DFT results

| Compound | Case | Theory | Remark | Result |
|---|---|---|---|---|
| amorphous La61Zr39 oxide | - | r²SCAN+rVV10 | a learned potential made the glass | Cahill minimum lattice thermal conductivity at 300 K 0.83 W/mK; high-temperature amorphous limit of thermal conductivity (Cahill–Pohl) 0.92 W/mK; v<sub>L</sub> 5.00 km s⁻¹; transverse sound velocity v<sub>t</sub> 2.54 km s⁻¹ |
| amorphous La2Si2O7 | P on La's site | hybrid DFT (HSE06) | this method missed its lab check; a learned potential made the glass; often inside a band | spread (1σ) across sites of the vertical defect level above E<sub>v</sub> for charge +1 to +2 0.26 eV |
| melt-quenched amorphous In–Ga–Zn–O (14.3 at.% In, 14.3 at.% Ga, 14.3 at.% Zn and 57.1 at.% O) | In-site Os | hybrid DFT (HSE06) | this method missed its lab check; a learned potential made the glass; often inside a band | spread (1σ) across sites of the vertical defect level above E<sub>v</sub> for charge +2 to +3 0.45 eV; spread (1σ) across sites of the vertical defect level above E<sub>v</sub> for charge +2 to +1 0.16 eV; spread (1σ) across sites of the vertical defect level above E<sub>v</sub> for charge -1 to 0 0.31 eV |
| melt-quenched amorphous In<sub>0.82</sub>Mg<sub>0.18</sub>O<sub>1.41</sub> | - | r²SCAN+rVV10 | a learned potential made the glass | harmonic phonon specific heat at 500 K 0.453 J/(g K); harmonic phonon specific heat at 600 K 0.465 J/(g K) |
| melt-quenched amorphous Ge<sub>0.09</sub>Sb<sub>0.08</sub>Te<sub>0.705</sub>Se<sub>0.124</sub> | - | hybrid DFT (HSE06) | a learned potential made the glass | calculated E<sub>g</sub> excluding tail states 1.363 eV |
| amorphous Zr55Al45 oxynitride with 10% N | - | r²SCAN+rVV10 | a learned potential made the glass | density 4.705 g/cc; Young's modulus E 150.381 GPa; avg. CN of cations 5.609; average bond length d<sub>avg</sub> 2.020 angstrom; formation energy -3.249 eV per atom |
| melt-quenched amorphous Ta<sub>0.36</sub>Ge<sub>0.28</sub>Zr<sub>0.22</sub>Hf<sub>0.14</sub>O<sub>2.18</sub> | - | r²SCAN+rVV10 | a learned potential made the glass | density 6.454 g/cc; Young's modulus E 99.154 GPa; avg. CN of cations 5.532; average bond length d<sub>avg</sub> 1.978 angstrom; formation energy -2.897 eV per atom |
| melt-quenched amorphous As<sub>0.22</sub>Sb<sub>0.39</sub>Te<sub>0.39</sub> | - | r²SCAN+rVV10 | a learned potential made the glass | harmonic phonon specific heat at 500 K 0.217 J/(g K); harmonic phonon specific heat at 600 K 0.218 J/(g K) |
| melt-quenched amorphous SiO<sub>x</sub>N<sub>y</sub> (O:N = 83:17) | - | r²SCAN+rVV10 | a learned potential made the glass; the cells have voids | harmonic phonon specific heat at 500 K 0.967 J/(g K); harmonic phonon specific heat at 600 K 1.03 J/(g K) |
| a-Mo<sub>0.79</sub>W<sub>0.21</sub> | - | DFT (r2SCAN) | a learned potential made the glass; some cells are partly ordered | density 11.8 g/cc |
| melt-quenched amorphous Mo<sub>0.47</sub>Ti<sub>0.2</sub>N<sub>0.33</sub> | - | DFT (r2SCAN) | a learned potential made the glass | density 7.76 g/cc |
| amorphous Sn55Ge28Zn17 oxide | - | r²SCAN+rVV10 | a learned potential made the glass | density 5.735 g/cc; Young's modulus E 107.723 GPa; avg. CN of cations 5.268; average bond length d<sub>avg</sub> 1.993 angstrom; formation energy -1.704 eV per atom |